{"formula": "gaseous GeMeBr⁻", "case": "doublet, anion of: bromo(methyl)germanium", "xc": "ωB97X-D3(BJ)", "Ge–C interatomic distance [Å]": 2.032, "Ge–Br interatomic distance [Å]": 2.515, "bromine–germanium–carbon angle [deg]": 93}